First-principles data

With PBE, we obtain for HfCoGa5 [P4/mmm] (-0.5% biaxial strain in the (001) plane) a cell volume per atom of 16.2 Å³ per atom.
With PW91, we obtain for LaHfNO2 [Imma] (remark: doubtful) an electron effective mass m* of 0.68 mₑ.
Measurements on ZrO2 (Fm-3m) find a band gap of 5.8 eV (cubic fluorite, indirect). Calculations on cubic ZrO2 [Fm-3m] with PBE0@PBE yield a calculated energy gap of 6.12 eV.
Calculations on a sheet of GeSe (+1% biaxial strain in its plane) with PBEsol yield an elastic strain energy of 1.323 meV per atom and a mean normal membrane stress (tension positive) of 0.657 N/m.
Calculations on HfTiSi4 [F222] with PET-OMat-S (machine-learned potential) yield a cell volume per atom of 15.3 Å³ per atom.
With PBE, we obtain for WSeTe [P-6m2] (remark: doubtful: it includes the strain energy of another functional's geometry) a configurational energy (P63mc ordering taken as zero) of 4.513 meV per atom.
With PBEsol, we obtain for Pb2ZrSnO6 [Pmm2] a cell volume per atom of 14.1 Å³ per atom.
With PBE+D3(BJ), we obtain for SnSSe [C2/m] a cell volume per atom of 24.1 Å³ per atom.
With SCAN, we obtain for BaHfSbBi [R3m] a DOS within ~0.2 eV of EF of 0.210 states/eV per atom and a Fermi-surface average of vF of 5.850 10⁵ m/s.
With LDA, we obtain for Zn4SSe2Te [Cm] a hole eff. mass (directional harmonic avg.) of 0.246 mₑ.
In experiments on unstrained Cu2O (Pn-3m), the band gap is 2.17 eV. Calculations on Cu2O [Pn-3m] (+2.4% biaxial strain in the (110) plane) with HSE06 yield a calculated energy gap of 1.82 eV.
With PBEsol, we obtain for SnZrO3 [R3m] (+0.5% biaxial strain in the (0001) plane) (remark: without LO-TO splitting) a maximum zone-center phonon frequency (no LO-TO splitting) of 574 1/cm.
Calculations on Al4AsSb3 [R3m] (+1% biaxial strain in the (0001) plane) with PBEsol yield a lattice strain perpendicular to the (0001) planes of -0.553 %.
Calculations on TiO2 [P3221] (+1.6% uniaxial strain along [1-100], other dimensions held) with Buckingham (force field) yield an elastic strain energy of 1.520 meV per atom and a uniaxial tensile stress (negative in compression) of 1.423 GPa.
Calculations on CuIn [Imma] with revTPSS yield a DOS within ~0.2 eV of EF of 0.289 states/eV per atom and a Fermi-surface average of vF of 10.44 10⁵ m/s.
With PBE, we obtain for In3Ga2AlN6 [P3m1] an electron effective mass m* of 0.06 mₑ.